DFT results

## orthorhombic Hf₂Zr₄CoIn₂ (Amm2)
DFT-r2SCAN results
density: 8.791 g/cm³
mean distance to the nearest neighbour: 2.822 Å
lattice constant a: 3.371 Å
lattice constant b: 13.99 Å
lattice constant c: 8.093 Å
mean distance from Zr to its 2 nearest neighbours: 2.692 Å

## orthorhombic ordered Na₀.₅Li₀.₅BC (Pmm2)
DFT-r2SCAN results
density: 2.405 g/cm³
mean distance to the nearest neighbour: 1.904 Å
mean distance from Na to its 18 nearest neighbours: 2.613 Å
mean distance from Li to its 18 nearest neighbours: 2.608 Å

## orthorhombic Ba₄ZnAg₃Pb₄ (Imm2)
DFT-PBEsol results
density: 7.717 g/cm³
mean distance to the nearest neighbour: 3.064 Å
lattice constant a: 4.888 Å
lattice constant b: 18.24 Å
lattice constant c: 8.528 Å
mean distance from Zn to its 3 nearest neighbours: 2.794 Å

## orthorhombic Nb₅V₃Pd (Imm2)
DFT-r2SCAN results
density: 8.296 g/cm³
mean distance to the nearest neighbour: 2.710 Å
lattice constant a: 3.238 Å
lattice constant b: 9.417 Å
lattice constant c: 9.503 Å
mean distance from Nb to its 8 nearest neighbours: 2.772 Å